r2SCAN on r2SCAN+rVV10 geometries predicts that a free-standing (100) film of 6 cation layers cut from polar orthorhombic (Pca21) Hf0.5Zr0.5O2 (polar axis c, Hf and Zr in alternate planes, 1×2 cell, bare, doped with 2 La for Hf and 1 O vacancy per 51 Å² cell, dopants in the middle layers) (remark: not checked against measurements; the doped film is only metastable) has an energy to incorporate lanthanum from hexagonal La2O3 while expelling monoclinic HfO2 of 0.858 eV per La.

LDA on r2SCAN+rVV10 geometries predicts that an unsupported 6-cation-layer (001) slab cleaved from ferroelectric o-HfO2 (Pca21) (polar axis c, 1×2 cell, with 2 × (OH⁻ added on the positive face and H⁺ added on the negative face), doped with 1 La for Hf and 1 F for O per 52 Å² cell, dopants in the middle layers) (remark: not checked against measurements) has a solution energy (taking up hexagonal La2O3 and HF and giving off monoclinic HfO2 and H2O) of -1.188 eV per La.

PBEsol on r2SCAN+rVV10 geometries gives a freestanding ZrO2 membrane with (-111) faces and 6 cation layers, derived from the monoclinic P21/c polymorph (lanthanum doping in the second cation plane, 2 La in place of Zr plus 1 O vacancy per 44 Å², bare surfaces) (remark: not checked against measurements) an energy to incorporate lanthanum from hexagonal La2O3 while expelling monoclinic ZrO2 of 0.558 eV per La and a change in E_vac(dopant side) − E_vac(far side) due to doping of -0.66 eV.